DFT results

corundum-type indium sesquioxide (R-3c)
functional: DFT (r2SCAN)
density: 7.230 g/cm³
mean distance to the nearest neighbour: 2.130 Å
lattice constant a: 5.508 Å
lattice constant c: 14.56 Å
shortest distance from In to another atom: 2.130 Å
measured: density = 7.311 g/cm³ (hexagonal), a = 5.487, c = 14.51 Å (α, corundum)

monoclinic Cd4SSe2Te (Pm)
functional: DFT-PBE
remark: without LO-TO splitting
highest zone-center phonon frequency: 241 cm⁻¹

tetragonal CsLaNb2O7 (P4/mmm), uniaxially strained by +1% along [100]
functional: HSE06@PBE
theoretical smallest direct gap: 3.770 eV

rhombohedral BiFeO3 (R3c), +3% uniaxial strain along [0001]
functional: LDA+U
remark: not the ground state
net magnetic moment: 1.0 μB per atom
measured: BiFeO3 (perovskite): saturation moment per atom = 0.01 μB (in a saturating field, 5 K, weak ferromagnetism of canted antiferromagnet, epitaxial film, SQUID magnetometry)

orthorhombic MoRuN2 (Cmc2_1), (001) biaxial strain, ε = -2%
functional: DFT-PBEsol
density of states within about 0.4 eV of the Fermi level: 0.529 states/eV per atom

trigonal Zn2NiO3 (P-3m1), (0001) biaxial strain, ε_∥ = -3%, ε_⊥ = 0
functional: r²SCAN+rVV10
largest spin moment on one atom: 1.616 μB
energy relative to the unstrained cell: 26.90 meV/atom
mean in-plane stress, positive in tension: -16.28 GPa

Cr6AlSiC4 (P-6m2)
functional: PET-OMat-S (machine-learned potential)
elastic constant C44: 119.5 GPa
Poisson's ratio (Hill average): 0.255
longitudinal speed of sound in a polycrystal: 7.911 km/s
transverse speed of sound in a polycrystal: 4.538 km/s
elastic Debye temperature: 694.4 K

orthorhombic AuAg2Sn (Pmm2), (010) biaxial strain, ε = +0.8%
functional: DFT-PBEsol
volume: 19 Å³ per atom

L12 Fe3Ni
functional: DFT-PBE
net magnetic moment: 1.7 μB per atom

hexagonal ordered GaSe0.5S0.5 (P6_3mc), uniaxially strained by +1% along [1-100]
functional: PBEsol+D3
remark: doubtful
mean electron effective mass: 0.42 electron masses

trigonal ordered Ta0.5Nb0.5Co2 (P-3m1), (0001) biaxial strain, ε = +2%
functional: PW91
density of states within about 0.4 eV of the Fermi level: 1.480 states/eV per atom
spin polarisation near the Fermi level: -10.42 %
largest spin moment on one atom: 1.065 μB

trigonal Pb2GeS3 (P-3m1)
functional: DFT-PBE
remark: doubtful: the gap is so narrow that the bands may be inverted
mean electron effective mass: 0.12 electron masses

monoclinic NiCuAl2 (P2/m)
functional: revPBE
density of states within about 0.2 eV of the Fermi level: 0.359 states/eV per atom
mean Fermi velocity: 6.734 10⁵ m/s

hexagonal Mn2V2CP2 (P-62m)
functional: DFT-PBE
lattice constant a: 9.447 Å
lattice constant c: 3.103 Å

tetragonal PbSrTa2O6 (P4/mmm)
functional: MACE-MPA-0 (machine-learned potential)
remark: doubtful: the cell is unstable against strain in DFT
elastic constant C44: 47.81 GPa
Poisson's ratio (Hill average): 0.332
longitudinal speed of sound in a polycrystal: 5.394 km/s
transverse speed of sound in a polycrystal: 2.703 km/s
elastic Debye temperature: 378.9 K

orthorhombic Hf2ZrTiN4 (Cmmm)
functional: DFT-PBEsol
formation energy: -2.0 eV per atom

tetragonal Fe2Co3Ga (P4/mmm), (100) biaxial strain, ε_∥ = +3%, ε_⊥ = 0
functional: DFT-PBEsol
mean distance to the nearest neighbour: 2.467 Å
shortest distance from Ga to its first shell of neighbours: 2.534 Å
longest distance from Ga to its first shell of neighbours: 2.534 Å

fluorite-type silicon dioxide
functional: DFT (LDA)
remark: doubtful: it includes the strain energy of another functional's geometry
energy relative to the C2/c structure: 946.6 meV/atom

rhombohedral BeCd3S3Se (R3m), same cell size and shape as BeZn3S3Se
functional: DFT-PBEsol
mean distance to the nearest neighbour: 2.228 Å
mean distance from the Cd site to its 4 nearest neighbours: 2.377 Å

tetragonal Ti2CuAl (P4/mmm)
functional: LAK
remark: doubtful: it includes the strain energy of another functional's geometry
formation energy: -0.2 eV per atom

Mg3Zn3STe5 (P3m1)
functional: PBEsol+D3(BJ)
theoretical smallest direct gap: 1.428 eV

monoclinic ordered Sn0.5Ge0.4Si0.1 (Cm), uniaxially strained by +2% along [010]
functional: DFT (r2SCAN)
lattice constant a: 14.24 Å
lattice constant b: 4.392 Å
lattice constant c: 10.51 Å
density: 5.301 g/cm³
mean distance to the nearest neighbour: 2.553 Å
shortest distance from Sn to its first shell of neighbours: 2.622 Å

hexagonal MoVTe4 (P-6m2)
functional: optB88-vdW
largest spin moment on one atom: 1.174 μB

RbBi2 (Fd-3m)
functional: DFT (r2SCAN)
formation energy: -0.3 eV per atom